Simulation summary

Q: What does r2SCAN give for a neutral V_Sr center in Sr2CaAu2 (No. 127) (40-atom cell)?
A: The mean outward shift of the defect site's first shell of neighbours is 0.138 Å and the largest shift of a host atom is 0.306 Å.

Task: estimate the r2SCAN result for a neutral V_In center in Zr3InC (No. 221) (40-atom cell).
Answer: mean outward shift of the defect site's first shell of neighbours 0.021 Å and largest shift of a host atom 0.031 Å

Task: estimate the r2SCAN result for a neutral V_Mn center in KMnCl3 (No. 2) (30-atom cell).
Answer: mean outward shift of the defect site's first shell of neighbours 0.321 Å and largest shift of a host atom 2.481 Å

Task: estimate the r2SCAN result for a neutral V_N center (next to 3 Mo, 1 Ta and 2 W) in TaWMo2N4 (No. 5) (24-atom cell).
Answer: mean outward shift of the defect site's first shell of neighbours -0.009 Å and largest shift of a host atom 0.056 Å

Task: estimate the r²SCAN+rVV10 result for a neutral V_Se center (site 6 of 7) in ordered TiPtSe3.5Te0.5 (No. 6) (24-atom cell).
Answer: mean outward shift of the defect site's first shell of neighbours 0.031 Å and largest shift of a host atom 0.058 Å

Task: estimate the r2SCAN result for a neutral V_Al center (site 3 of 3) in Zr2NiAl8 (No. 123) (44-atom cell).
Answer: mean outward shift of the defect site's first shell of neighbours -0.042 Å and largest shift of a host atom 0.258 Å

Task: estimate the r2SCAN result for a neutral K vacancy (site 2 of 3) in K3NaZn2Sn2 (Pm) (32-atom cell).
Answer: mean outward shift of the defect site's first shell of neighbours -0.083 Å and largest shift of a host atom 0.732 Å

Q: What does rVV10 give for a neutral Cl_Ga center in GaCl (No. 12) (32-atom cell)?
A: The mean outward shift of the defect site's first shell of neighbours is 0.118 Å and the largest shift of a host atom is 0.379 Å.

Q: What does r2SCAN give for a neutral Ru-on-Au antisite in RuAuZn2 (P4/mmm) (32-atom cell)?
A: The mean outward shift of the defect site's first shell of neighbours is -0.032 Å and the largest shift of a host atom is 0.044 Å.

Task: estimate the r2SCAN result for a neutral Pd vacancy (site 4 of 7) in Pd13Ni2 (P-1) (30-atom cell).
Answer: mean outward shift of the defect site's first shell of neighbours -0.043 Å and largest shift of a host atom 0.095 Å

Q: What does r2SCAN give for a neutral Ge_Co center in Hf3Co4Ge2Si2 (No. 71) (33-atom cell)?
A: The mean outward shift of the defect site's first shell of neighbours is 0.055 Å and the largest shift of a host atom is 0.241 Å.

Task: estimate the r2SCAN result for a neutral V_Pt center in IrPt2Zn (No. 65) (32-atom cell).
Answer: mean outward shift of the defect site's first shell of neighbours -0.059 Å and largest shift of a host atom 0.091 Å